{"formula": "substitutional Si on Al sites at the Σ3 (111)[1-10] STGB in CsCl-structured NiAl", "case": "areal solute density 1.76 atoms/nm²", "xc": "r²SCAN", "remark": "not checked against measurements", "segregation energy relative to the equivalent site in bulk NiAl (negative if bound), most stable site [eV]": -0.17}